At the r2SCAN ΔSCF on HSE06 geometries level, a Zr atom (bonded to 6 O at 2.04 to 2.16 Å; 2.4 Å from the defect's centre; 2.8 Å into the amorphous ZrO2 from the interface) at an O vacancy (charge +2; 1.9 Å into the amorphous ZrO2 from the interface) in a stack of amorphous ZrO2 on an amorphous Al2O3 substrate (remark: atoms' shifts narrowly missed their lab check; one small model of the interface; includes a wider rearrangement of the stack; atoms move off their sites; the defect has rebonded away from its first site) shows a core-level Zr 3d binding-energy shift (relative to the same atom without the defect) of 0.44 eV. At the r2SCAN on r2SCAN+rVV10 geometries level, a surface P atom (bonded to 3 In, and to Zn of the adsorbate; 0.3 Å below the adsorbate-free surface's top heavy atom) beside the adsorbed product of the step ZnEt2 → ZnEt* + Et* on bare InP(110) (coverage 0.68 per nm²) (remark: the product may have lower forms) shows a Bader charge of P (ground state) of -0.91 e and a Bader charge of P (with the core hole, counting its charge) of -0.92 e. According to r2SCAN+rVV10, layered hexagonal Zn0.67Mg0.33O with its layers held flat and S on 4.17% of the anion sites (cell and ions relaxed to zero stress, single Zn32Mg16O46S2 SQS cell) has a mean Bader charge of Zn of 1.28 e, a mean Bader charge of Mg of 1.74 e, a mean Bader charge of O of -1.45 e and a mean Bader charge of S of -1.06 e. According to hybrid DFT (HSE06), H(i)–Ga(Al) in wurtzite aluminum nitride [P63mc] (charge 0, spin 1/2, about Cs symmetry, nucleus: Al with 4 N at 1.88 to 1.90 Å, 3.97 Å from the atom with the most spin, mean of 2 alike) (remark: this charge is never the stable one; the isotropic part lacks core polarization) has a principal ²⁷Al hyperfine value (smallest in size) of 21.5 MHz, a principal ²⁷Al hyperfine value (middle in size) of 21.6 MHz and a principal ²⁷Al hyperfine value (largest in size) of 29.5 MHz. At the LAK with a full core hole on r2SCAN geometries level, an O atom (neighbours In at 2.14 Å (which has 5 O), In at 2.16 Å (5 O), In at 2.30 Å (6 O), In at 2.33 Å (6 O)) in amorphous InZnO_x (In/Zn = 2/1) (defect-free, melt-quenched sample 7, broadened by 1 eV, energy scale aligned to the experimental peak of ZnO) (remark: such values missed their lab check; a learned potential made the glass) shows an onset of the O K-edge absorption (where the cross-section reaches 0.25 Mb) of 531.46 eV, a centroid of the O K-edge absorption (over 528 to 548 eV) of 538.00 eV, a peak energy of the O K-edge absorption (1st of 2 peaks) of 533.1 eV and a peak energy of the O K-edge absorption (2nd of 2 peaks) of 537.2 eV. According to hybrid DFT (HSE06), O(i)–Ga(Al) in α-aluminum oxide (charge +1, spin 1/2, about C1 symmetry, nucleus: O with 4 Al at 1.85 to 2.05 Å, 2.26 Å from the atom with the most spin) has an isotropic ¹⁷O hyperfine coupling a of -26.5 MHz, an axial ¹⁷O hyperfine coupling b (A∥ = a + 2b) of -19.8 MHz, a quadrupole coupling eQVzz/h of ¹⁷O of 1.69 MHz, a field-gradient asymmetry η of 0.46, a net spin on the atom (in its Voronoi cell) of 0.112 electrons and a net s spin on the atom (in its PAW sphere) of 0.004 electrons. At the r2SCAN with HSE06 band edges level, the point defect Ir(Nb) in ferroelectric LN (remark: such peaks were too low in GaN) shows an emission peak if radiative (electron capture at charge +1) of 1.81 eV. At the hybrid DFT (HSE06) level, K on In's site in InAlP2 [P-4m2] shows a distance from the K atom to its nearest neighbour, P (charge -2) of 2.83 Å and a displacement of the K atom from the lattice site (charge -2) of 0.14 Å. At the DD-PBE0 on r2SCAN geometries level, an extra Sb atom in amorphous AlN (charge +1, Fermi level at mid-gap, mean over cells' lowest sites) (remark: not checked against measurements; a learned potential made the glass; the glass settled further in some cells) shows a solution energy (against a free Sb atom) of -0.31 eV. According to DFT (PBEsol), the band of the symmetric W-F stretch of F bonded to W (one mode per cell) at the reacting site before the step WF4* → WF3* + F* (earlier: WF6 dissociates at its bond to F, then the fragment gives F to the face) on clean Ru(0001) (computational cell 1.0 nm² in area) (remark: such values missed their lab check in r2SCAN+rVV10) has a harmonic wavenumber of 686 cm-1. At the RPBE//r2SCAN+rVV10 level, the etch step (*Si)2(*SiBr)SiBr + Br2(g) → (*Si)2SiBr2 + *SiBr2 (Br2 breaking the Si-Si dimer bond) on dimer-reconstructed Si(100)-(2×1) surface with each dimer atom capped by one Br (periodic surface cell, 1.18 nm² in area) (remark: r2SCAN+rVV10 missed its lab check on barriers; a ligand bridges two atoms, which the equation doesn't show; a lower path may exist) shows a reverse barrier of 0.34 eV. At the PBE0-D3(BJ)/SMD//B3LYP-D4 level, Si cluster model Si(SiH3)3-H undergoing Si-H oxidation by aqueous HO2⁻ (concerted oxidation with 6 additional explicit waters, etchant concentration 1 mol L⁻¹) (remark: this method missed its lab check) shows a Gibbs energy barrier at 25 °C (largest rise from the reactants or any minimum reached first) of 88.8 kJ/mol and a log10 of the Eyring rate per bond in s⁻¹ (25 °C, 1 mol/L of etchant) of -2.8. According to detailed balance with unit sticking on r2SCAN+rVV10//rev-vdW-DF2, AlI3 adsorbate on D0₂₃-type ZrAl3(110), Al termination (remark: the same calculation in rev-vdW-DF2 missed its lab check on binding energies; some starts fell apart, so it may be short-lived) has a log10 of the desorption rate constant in s⁻¹ (200 °C) of -9.8, a log10 of the desorption rate constant in s⁻¹ (300 °C) of -5.2 and a log10 of the desorption rate constant in s⁻¹ (400 °C) of -2.0. According to rev-vdW-DF2, the band of the antisymmetric C-H stretch of CH3 bonded to N (the lower in wavenumber of 2 such; 6 modes per cell) at the reacting site after the step O-H* + HfCp(NMe2)3 → O-Hf(NMe2)3* + CpH on alpha-cristobalite SiO2 (101) surface carrying 4.9 × 10¹⁴ single silanols/cm² (computational cell 1.6 nm² in area) (remark: not checked against measurements; the product may have lower forms) has an infrared intensity (per cell, field normal to the surface) of 80 km/mol. According to r2SCAN on HSE06 geometries, Mg on Ga's site next to O on P's site in zinc-blende GaP [F-43m] (charge -1, spin 1/2, about Cs symmetry, nucleus: P with 4 Ga at 2.36 to 2.38 Å, 2.38 Å from the atom with the most spin) (remark: the isotropic part lacks core polarization) has an isotropic ³¹P hyperfine coupling a of 62.5 MHz and an axial ³¹P hyperfine coupling b (A∥ = a + 2b) of 11.2 MHz. At the ωB97M-V//ωB97X-D3(BJ) level, the pre-reaction complex of the gas-phase protolysis Ti(CH3)Cl3 + N2H4 → Ti(NH2NH)Cl3 + CH4 (S = 0) (remark: not checked against measurements) shows an enthalpy at 298 K relative to the separated reactants of -73.0 kJ/mol. At the rev-vdW-DF2 level, the band of the antisymmetric deformation of CH3 bonded to three Mo (the higher in wavenumber of 2 such; one mode per cell) at the reacting site before the step Me* → CH2* + H* (earlier: Me is adsorbed alone) on bare Mo(110) (1.1 nm² cell) (remark: not checked against measurements) shows an infrared intensity (per cell, field normal to the surface) of 0.0 km/mol. At the PBEsol ΔSCF on r2SCAN+rVV10 geometries level, a Cl atom (bonded to B, and to Hf of the surface) of intact adsorbed BCl3 on fluorinated m-HfO2(001) with 7.6 bridging F/nm² (areal coverage of 0.95 per square nanometer) (remark: its lab check passed, but had no case like this; one of several forms of this termination; the surface is metastable, as it has a lower form; partly dissociated, with a bond stretched by over 18%) shows a core-level Cl 2p3/2 binding energy (from the vacuum level of the adsorbate-free surface, calibrated to one measured line) of 204.41 eV. According to DFT (r2SCAN), a vacancy of Al in zinc-blende AlAs [F-43m] (net spin 2 μB at charge -1 and 1 μB at charge -2) (remark: the spin is unsure; such energies were too low in their lab check) has a vertical emission energy if radiative (electron capture at charge -1) of 0.74 eV, a vertical photoionization energy (electron release from charge -2) of 1.12 eV, a vertical emission energy if radiative (hole capture at charge -2) of 0.69 eV and a vertical photoionization energy (hole release from charge -1) of 1.07 eV. At the DFT (r2SCAN) level, a Ga atom (bonded to 5 O; 3.80 Å from the defect) at an O vacancy (charge +2; the missing O was bonded to 4 In; nearest metals In at 2.2 Å, In at 2.4 Å, In at 2.6 Å, Ga at 2.7 Å and In at 2.8 Å) in amorphous oxide with a metal composition of In:Ga:Zn = 2:3:1 (remark: not checked against measurements; a learned potential made the glass; without the cell's charged background, about 0.2 eV higher per unit of positive charge; with the core hole its sign may differ) shows an initial-state Ga 1s binding-energy shift (relative to its element's mean in the defect-free film) of -0.45 eV and an initial-state Ga 1s binding-energy shift (relative to the same atom without the defect) of 0.17 eV. At the ωB97X-D3(BJ) level, the transition state of the gas-phase protolysis WH(O)2Cl + H2 → WH2(O)2 + HCl (singlet path) shows a W-Cl distance (breaking bond) of 2.66 Å, a W-Cl Mayer bond order (breaking bond) of 0.47, a H-H distance (breaking bond) of 1.18 Å, a H-H Mayer bond order (breaking bond) of 0.24, a W-H distance (forming bond) of 1.81 Å and a W-H Mayer bond order (forming bond) of 0.66. According to DFT (r2SCAN), the point defect Ga(Sc) in AlSc [Pm-3m] (element-rich limits at μ_i = μ_i(pure element) or where a vacancy formation energy reaches zero, other compounds neglected) (remark: not checked against measurements) has a solution energy (Sc-rich, Ga from bulk Ga) of 1.19 eV and a solution energy (Al-rich, Ga from bulk Ga) of 0.21 eV. According to transition-state theory on rev-vdW-DF2//r2SCAN+rVV10, the etch step Cl2(g) → Cl (on a further I) + Cl (on the site's own Ge), with none of the surface's bonds parted, and I-I formed (the first reaction of Cl2 near the Ge-Ge dimer bond of (*Ge)2(*GeI)GeI) on Ge(100)-(2×1), with one I on each dimer atom (1.28 nm² cell) (remark: r2SCAN+rVV10 missed its lab check on barriers; a lower path may exist; another bond may react more easily) has a log10 of the rate of crossing the barrier in s⁻¹ (from the gas at 1 Torr, per free site, 25 °C) of -7.7, a log10 of the rate of crossing the barrier in s⁻¹ (from the gas at 1 Torr, per free site, 250 °C) of -3.6, a log10 of the rate of crossing the barrier in s⁻¹ (from the gas at 1 Torr, per free site, 600 °C) of -1.3, a log10 of the rate constant of crossing the barrier in s⁻¹ (from the adsorbed state, 25 °C) of -2.0, a log10 of the rate constant of crossing the barrier in s⁻¹ (from the adsorbed state, 250 °C) of 3.8 and a log10 of the rate constant of crossing the barrier in s⁻¹ (from the adsorbed state, 600 °C) of 6.8. At the r2SCAN+rVV10//rev-vdW-DF2 level, N2H4(ads) → NH2NH(ads) + H(ads) on Ir(111) at a Cl precoverage of 7.8 nm⁻² (slab area 1.03 × 10⁻¹⁴ cm² per cell) (remark: the same calculation in rev-vdW-DF2 missed its lab check on clean surfaces' barriers; the barrier may be too high, as the path starts above the reactants' lowest state; the layer rearranges into a higher form than its reference, and a lower one may exist; the search may have missed a lower arrangement of the layer) shows a reverse activation barrier from the separately adsorbed products of 0.88 eV and an energy of the transition state less that on the clean surface, both relative to the gas of 0.60 eV.